At the RPBE level, the (11-20) surface of TiSiC2 (P63mc) (6.4 Å film) shows an electron affinity χ of 3.03 eV.
According to PBE+D3(BJ), a (010) slab of BiCdO2Br (P21/m) (4.2 Å thick layer) has an electron affinity χ of 3.56 eV.
At the revPBE level, a sheet of AlN shows an electron affinity χ of 2.23 eV.
At the LDA+U level, a (11-20) slab of ZnMnOTe (P3m1) (3.9 Å thick layer) shows an electron affinity χ of 3.05 eV.